DFT results

When an O atom (bonded to 3 Zr at 2.03 to 2.22 Å; 1.6 Å from the defect's centre; 1.9 Å into the amorphous ZrO2 from the interface) at an O vacancy (charge +2; 2.8 Å into the amorphous ZrO2 from the interface) in a stack of a-ZrO₂ on a-SiO₂ is calculated with HSE06 ΔSCF (remark: atoms' shifts narrowly missed their lab check; one small model of the interface; includes a wider rearrangement of the stack; atoms move off their sites), the O 1s BE shift (reference: mean peak position inside the amorphous ZrO₂, defect absent) is 0.50 eV.
When the P_Si–Y_Hf center in HfSiO₄ [I4₁/amd] (charge 0, atom: O with 1 P at 1.53 Å, 1 Hf at 2.21 Å and 1 Y at 2.43 Å, 1.5 Å from the defect) is calculated with PBEsol ΔSCF on r2SCAN geometries (remark: such values missed their lab check), the O 1s BE shift vs. pristine crystal is 0.86 eV.